DFT results

r2SCAN+rVV10 run on CaAu2GeS4 (space group #23) finished: hole mass (along b) = 0.37 m_e, hole mass (along c) = 0.48 m_e, hole mass (along a) = 1.7 m_e
r2SCAN meta-GGA run on LaEr3S6 (space group #11) finished: hole mass (at 4° from [10−1]) = 0.33 m_e, hole mass (along b) = 1.2 m_e, hole mass (at 5° from [101]) = 1.7 m_e
r2SCAN meta-GGA run on ordered Cs1.5K0.5CdSn (space group #6) finished: hole mass (at 7° from [10−1]) = 1.5 m_e, hole mass (along b) = 2.9 m_e, hole mass (at 11° from [101]) = 3.9 m_e
r2SCAN+rVV10 run on Tl2BeSnTe4 (space group #121) finished: hole mass (in the ab plane) = 0.36 m_e, hole mass (along c) = 4.2 m_e
r2SCAN meta-GGA run on Tl2BaTa2O7 (space group #139) finished: hole mass (in the ab plane) = 0.90 m_e, hole mass (along c) = 8.9 m_e
r2SCAN meta-GGA run on FrInO2 (space group I-42d) finished: hole mass (in the ab plane) = 5.8 m_e, hole mass (along c) = 2.8 m_e
r2SCAN+rVV10 run on KHgRuCl6 (space group P312) finished: hole mass (in the ab plane) = 7.1 m_e, hole mass (along c) = 29 m_e
r2SCAN+rVV10 run on Cs2Ag2Ni(SCN)6·2H2O (space group #14) finished: hole mass (at 2° from the normal to the ab plane) = 1.2 m_e, hole mass (along b) = 3.4 m_e, hole mass (at 2° from a) = 14 m_e
r2SCAN meta-GGA run on magnesium germanium nitride (space group #122) finished: hole mass (in the ab plane) = 1.4 m_e, hole mass (along c) = 0.86 m_e
r2SCAN+rVV10 run on LiBa2AlS4 (space group P21/m) finished: hole mass (along b) = 0.37 m_e, hole mass (at 4° from the normal to the bc plane) = 3.3 m_e, hole mass (at 4° from c) = 8.9 m_e
r2SCAN+U run on KFe3(SO4)2(OH)6 (space group R-3m) finished: hole mass (in the ab plane) = 1.1 m_e, hole mass (along c) = 21 m_e
r2SCAN meta-GGA run on CsMg2P3O10 (space group #60) finished: hole mass (along a) = 4.2 m_e, hole mass (along b) = 8.2 m_e, hole mass (along c) = 18 m_e
r2SCAN meta-GGA run on LiURuO6 (space group #163) finished: hole mass (in the ab plane) = 6.4 m_e, hole mass (along c) = 2.5 m_e
r2SCAN meta-GGA run on Tb3CrSe6 (space group Pnnm) finished: hole mass (along b) = 0.26 m_e, hole mass (along c) = 0.61 m_e, hole mass (along a) = 2.2 m_e
r2SCAN+rVV10 run on CsIn2PuI6 (space group #1) finished: hole mass (at 8° from [01−1]) = 0.41 m_e, hole mass (at 19° from [111]) = 1.1 m_e, hole mass (at 12° from [1−1−1]) = 1.8 m_e
r2SCAN meta-GGA run on AgHf2TeO8 (space group #65) finished: hole mass (along c) = 0.62 m_e, hole mass (along b) = 1.4 m_e, hole mass (along a) = 35 m_e
r2SCAN+rVV10 run on HgNp2Br8 (space group C2/m) finished: hole mass (at 12° from the normal to the ab plane) = 0.32 m_e, hole mass (along b) = 2.4 m_e, hole mass (at 12° from a) = 5.5 m_e
r2SCAN+U run on LaMnPoO6 (space group #15) finished: hole mass (at 25° from [10−1]) = 1.5 m_e, hole mass (at 9° from [101]) = 6.2 m_e, hole mass (along b) = 46 m_e
r2SCAN meta-GGA run on monoclinic Ga2S3 (space group Cc) finished: hole mass (at 8° from the normal to the ab plane) = 0.53 m_e, hole mass (along b) = 4.6 m_e, hole mass (at 8° from a) = 6.7 m_e
r2SCAN meta-GGA run on NaLiCeS3 (space group #11) finished: hole mass (at 2° from [101]) = 0.76 m_e, hole mass (along b) = 3.8 m_e, hole mass (at 15° from [10−1]) = 13 m_e
r2SCAN+U run on CuCr2PaO8 (space group #119) finished: hole mass (in the ab plane) = 14 m_e, hole mass (along c) = 8.2 m_e
r2SCAN meta-GGA run on LaNiN3 (space group #12) finished: hole mass (at 2° from [101]) = 0.39 m_e, hole mass (at 20° from [10−1]) = 1.9 m_e, hole mass (along b) = 3.8 m_e
r2SCAN+U run on ZnNiF5 (space group #15) finished: hole mass (along b) = 4.6 m_e, hole mass (at 14° from the normal to the ab plane) = 6.3 m_e, hole mass (at 14° from a) = 15 m_e
r2SCAN meta-GGA run on NaTiO(AsO4) (space group #14) finished: hole mass (at 6° from [101]) = 2.8 m_e, hole mass (at 11° from [10−1]) = 7.0 m_e, hole mass (along b) = 11 m_e
r2SCAN meta-GGA run on SrPdP6 (space group #12) finished: hole mass (at 5° from a) = 0.21 m_e, hole mass (along b) = 0.35 m_e, hole mass (at 5° from the normal to the ab plane) = 6.0 m_e
r2SCAN meta-GGA run on Sr2InAlS5 (space group Cmc21) finished: hole mass (along a) = 1.3 m_e, hole mass (along c) = 3.6 m_e, hole mass (along b) = 6.8 m_e
r2SCAN+rVV10 run on lead formate (space group #19) finished: hole mass (along b) = 0.85 m_e, hole mass (along a) = 1.5 m_e, hole mass (along c) = 5.1 m_e
r2SCAN+rVV10 run on PtSeS (space group #156) finished: hole mass (in the ab plane) = 1.2 m_e, hole mass (along c) = 0.40 m_e
r2SCAN+rVV10 run on C12H20N2O2S (space group P21) finished: hole mass (along a) = 3.8 m_e, hole mass (along b) = 15 m_e
r2SCAN meta-GGA run on Ca2BiSbO6 (space group P21/m) finished: hole mass (along b) = 0.47 m_e, hole mass (at 17° from c) = 1.6 m_e, hole mass (at 17° from the normal to the bc plane) = 3.4 m_e
r2SCAN meta-GGA run on Rb2SeF6 (space group #164) finished: hole mass (in the ab plane) = 5.2 m_e, hole mass (along c) = 30 m_e
r2SCAN meta-GGA run on BaB4S7 (space group #31) finished: hole mass (along c) = 0.67 m_e, hole mass (along a) = 2.8 m_e, hole mass (along b) = 5.2 m_e